DFT results

At the PBEsol on HSE06 geometries level, a defect pair of a Ge substitutional on La and a Ge substitutional on La (Ge_La–Ge_La) in hexagonal La2O3 (space group P-3m1) (charge +1, spin 1/2, about C1 symmetry, nucleus: La with 7 O at 2.34 to 2.76 Å, 3.44 Å from the atom with the most spin, mean of 2 alike) (remark: this charge is never the stable one; the isotropic part lacks core polarization) shows an isotropic HFCC for lanthanum-139 of 22.6 MHz and an anisotropic ¹³⁹La hyperfine coupling constant b (A∥ = a + 2b) of 2.43 MHz.